| formula | case | method | remark | result |
|---|---|---|---|---|
| the reaction SiH2I2* → SiHI2* + H* on Si-terminated C54-TiSi2(111) precovered with 5.9 I per nm² | 1.36 nm² cell | harmonic transition-state theory on RPBE//rev-vdW-DF2 | the layer has a lower arrangement that the search missed; the surface itself rearranges; only an estimate, as no saddle converged | log10(reaction probability per collision from the gas) at 300 °C, site blocking by the layer ignored -25.4 |
| HCOOH* → CHOH* + O* on Ru(0001) precovered with 0.6 cymene nm⁻² | 1.59 nm² cell, cymene: p-cymene | harmonic transition-state theory on r²SCAN+rVV10//rev-vdW-DF2 | the same calculation in rev-vdW-DF2 missed its lab check on clean surfaces' barriers; any barrier to entering the layer is left out | log10(reaction probability per collision from the gas) at 300 °C, site blocking by the layer ignored -0.4 |
| H2O* → OH* + H* over Mo(110) carrying 1.1 PhMe/nm² | surface cell area 1.75 nm² | harmonic transition-state theory on rev-vdW-DF2 | this method missed its lab check on clean surfaces' barriers; any barrier to entering the layer is left out | log10(reaction probability per collision from the gas) at 300 °C, site blocking by the layer ignored -0.2 |
| the reaction O2* → 2 O* on Ir(111) precovered with 1.9 hfac per nm² | 1.61 nm² cell, hfac: hexafluoroacetylacetonate | harmonic transition-state theory on optB88-vdW//rev-vdW-DF2 | the same calculation in rev-vdW-DF2 missed its lab check on clean surfaces' barriers; any barrier to entering the layer is left out | log10(reaction probability per collision from the gas) at 300 °C, site blocking by the layer ignored 0.0 |
| SiH3Cl* dissociation to SiH3* + Cl* on the (111) face of Si-terminated NiSi2 carrying 7.8 CO per nm² | surface cell area 1.15 nm² | harmonic transition-state theory on RPBE//rev-vdW-DF2 | the layer has a lower arrangement that the search missed; the surface itself rearranges; counts from the reactant's rearranged layer; the top may be too high, as its layer is in a higher form than the reactant's; the layer is metastable | log10(reaction probability per collision from the gas) at 300 °C, site blocking by the layer ignored -16.6 |
| reaction Ni(dmap)2* → Ni(dmap)* + dmap* on Ni/Si-terminated NiSi(111) precovered with 3.9 CH3 per nm² | 1.54 nm² cell, dmap: 1-dimethylamino-2-propoxide | harmonic transition-state theory on rev-vdW-DF2 | this method missed its lab check on clean surfaces' barriers; the barrier may be far too high, as the path may not begin at the reactant's lowest pose; the saddle has no imaginary mode on a rigid slab; the layer rearranges into a higher form than its reference, and a lower one may exist; DFT didn't follow the whole path; may be too fast, as any rise to the separated fragments isn't counted | log10(reaction probability per collision from the gas) at 300 °C, site blocking by the layer ignored -2.2 |
| elementary step AlH(CH3)2* → Al(CH3)2* + H* on the Al termination of Al3Ti(110) at 10.0 nm⁻² Cl precoverage | surface cell area 1.4 nm² | harmonic transition-state theory on rev-vdW-DF2 | this method missed its lab check on clean surfaces' barriers; the layer has a lower arrangement that the search missed; the barrier may be far too high, as the path may not begin at the reactant's lowest pose; the saddle has no imaginary mode on a rigid slab; the surface itself rearranges; may include a further rebuilding of the surface; any barrier to entering the layer is left out | log10(reaction probability per collision from the gas) at 300 °C, site blocking by the layer ignored 0.0 |
| *RhCl(CO)2 → *Rh(CO)2 + *Cl on Rh(211) predosed with hydrogen to 11.2 atoms nm⁻² | surface cell area 1.07 nm² | harmonic transition-state theory on r²SCAN+rVV10//rev-vdW-DF2 | the same calculation in rev-vdW-DF2 missed its lab check on clean surfaces' barriers; the barrier may be too high, as the path starts above the reactants' lowest state; any barrier to entering the layer is left out; the slab's lower magnetic state isn't used; may be too fast, as any rise to the separated fragments isn't counted | log10(reaction probability per collision from the gas) at 300 °C, site blocking by the layer ignored 0.0 |
| surface reaction SiH2I2_ad → SiHI2_ad + H_ad on Si-terminated MoSi2(112) (tetragonal phase) in the presence of 14.5 coadsorbed F per nm² | surface cell area 1.24 nm² | harmonic transition-state theory on RPBE//rev-vdW-DF2 | the layer has a lower arrangement that the search missed; the surface itself rearranges; the layer rearranges into a higher form than its reference, and a lower one may exist; may include a further rebuilding of the surface | log10(reaction probability per collision from the gas) at 300 °C, site blocking by the layer ignored -25.1 |
| reaction Rh(CH2CHCH2)(CO)2* → Rh(CO)2* + CH2CHCH2* on Si-terminated MnP-type RhSi(011) (axes b < a < c) precovered with 7.6 I per nm² | surface cell area 1.58 nm² | harmonic transition-state theory on RPBE//rev-vdW-DF2 | the surface itself rearranges; the layer rearranges into a higher form than its reference, and a lower one may exist; only an estimate, as no saddle converged; may be too fast, as any rise to the separated fragments isn't counted | log10(reaction probability per collision from the gas) at 300 °C, site blocking by the layer ignored -47.0 |
| the reaction IrCl(CO)3* → Ir(CO)3* + Cl* on Al/Ir-terminated IrAl(110) precovered with 7.8 H per nm² | 1.02 nm² cell | harmonic transition-state theory on optB88-vdW//rev-vdW-DF2 | the same calculation in rev-vdW-DF2 missed its lab check on clean surfaces' barriers; may be too fast, as any rise to the separated fragments isn't counted | log10(reaction probability per collision from the gas) at 300 °C, site blocking by the layer ignored 0.0 |
| dissociation of adsorbed AlH(CH3)2 into adsorbed AlH(CH3) and CH3 on Al-terminated RuAl(100) with 13.0 preadsorbed F atoms per nm² | surface cell area 1.07 nm² | harmonic transition-state theory on optB88-vdW//rev-vdW-DF2 | the same calculation in rev-vdW-DF2 missed its lab check on clean surfaces' barriers; the barrier may be too high, as the path starts above the reactants' lowest state; the saddle has no imaginary mode on a rigid slab; the surface itself rearranges; the layer rearranges into a higher form than its reference, and a lower one may exist; any barrier to entering the layer is left out; the saddle is mainly another motion than the bond's breaking | log10(reaction probability per collision from the gas) at 300 °C, site blocking by the layer ignored -3.1 |
| elementary step SiH3CH3* → SiH2CH3* + H* on the Si termination of TaSi2(10-12) at 7.9 nm⁻² Br precoverage | surface cell area 1.53 nm² | harmonic transition-state theory on optB88-vdW//rev-vdW-DF2 | the same calculation in rev-vdW-DF2 missed its lab check on clean surfaces' barriers; the layer has a lower arrangement that the search missed; the surface itself rearranges; the layer rearranges into a higher form than its reference, and a lower one may exist; may include a further rebuilding of the surface; only an estimate, as no saddle converged | log10(reaction probability per collision from the gas) at 300 °C, site blocking by the layer ignored -11.5 |
| reaction Nb(CH3)3Cl2* → Nb(CH3)2Cl2* + CH3* on Si-terminated NbSi2(10-12) whose surface already holds 6.5 CH3 per nm² | surface cell area 1.53 nm² | harmonic transition-state theory on optB88-vdW//rev-vdW-DF2 | the same calculation in rev-vdW-DF2 missed its lab check on clean surfaces' barriers; the barrier may be far too high, as the path may not begin at the reactant's lowest pose; the saddle has no imaginary mode on a rigid slab; the surface itself rearranges; the layer rearranges into a higher form than its reference, and a lower one may exist; may include a further rebuilding of the surface; may be too fast, as any rise to the separated fragments isn't counted | log10(reaction probability per collision from the gas) at 300 °C, site blocking by the layer ignored -19.3 |
| dissociation of adsorbed Al(N(CH3)2)2(EtCp) into Al(N(CH3)2)(EtCp) and N(CH3)2, both adsorbed, on Al-terminated NiAl(100) | - | harmonic transition-state theory on rev-vdW-DF2 | this method missed its lab check on barriers | log10 of the reactive sticking coefficient at 300 °C 0.0 |
| surface reaction WOCl4_ad → WOCl3_ad + Cl_ad on Si-terminated WSi2(112) (tetragonal phase) in the presence of 12.1 coadsorbed O per nm² | surface cell area 1.24 nm² | harmonic transition-state theory on optB88-vdW//rev-vdW-DF2 | the same calculation in rev-vdW-DF2 missed its lab check on clean surfaces' barriers; the barrier may be far too high, as the path may not begin at the reactant's lowest pose; the surface itself rearranges; the layer rearranges into a higher form than its reference, and a lower one may exist; may include a further rebuilding of the surface; a lower path, on which other bonds change too, may exist | log10(reaction probability per collision from the gas) at 300 °C, site blocking by the layer ignored -7.3 |